Computed values

According to HSE06, F replacing N paired with Mg replacing Ga (F_N–Mg_Ga) in α-GaN (charge 0, spin 1/2, about C1 symmetry, nucleus: N with 4 Ga at 1.94 to 1.95 Å, 1.95 Å from the atom with the most spin) (remark: this charge is never the stable one) has a ¹⁴N isotropic hyperfine coupling constant of 26.9 MHz, a dipolar hyperfine coupling T of ¹⁴N (A∥ = A_iso + 2T) of 2.90 MHz, a ¹⁴N nuclear quadrupole coupling constant of -0.20 MHz, a η_Q of 0.18, a spin density integrated over the atom's Voronoi cell of 0.065 electrons and a PAW-sphere s spin population of the atom of 0.009 electrons. At the HSE06 level, Co replacing Al (Co_Al) in wurtzite AlN (charge 0, spin 2, about Cs symmetry, nucleus: N with 3 Al at 1.88 to 1.91 Å and 1 Co at 1.93 Å, 1.93 Å from the atom with the most spin, mean of 3 alike) shows a ¹⁴N isotropic hyperfine coupling constant of 5.49 MHz, a dipolar hyperfine coupling T of ¹⁴N (A∥ = A_iso + 2T) of 1.46 MHz, a ¹⁴N nuclear quadrupole coupling constant of 0.66 MHz, a η_Q of 0.58, a spin density integrated over the atom's Voronoi cell of 0.196 electrons and a PAW-sphere s spin population of the atom of 0.009 electrons. According to HSE06, a B-on-N antisite defect paired with a vacant N site (B_N–Va_N) in h-BN (P6_3/mmc, no. 194) (at the measured lattice, charge 0, spin 1/2, about Cs symmetry, nucleus: N with 3 B at 1.44 to 1.45 Å, 3.59 Å from the atom with the most spin, mean of 2 alike) has a ¹⁴N isotropic hyperfine coupling constant of 2.53 MHz, a dipolar hyperfine coupling T of ¹⁴N (A∥ = A_iso + 2T) of 0.78 MHz, a ¹⁴N nuclear quadrupole coupling constant of -0.10 MHz, a spin density integrated over the atom's Voronoi cell of 0.017 electrons, a PAW-sphere s spin population of the atom of 0.001 electrons and a N_p↑ − N_p↓ in the atom's PAW sphere of 0.009 electrons.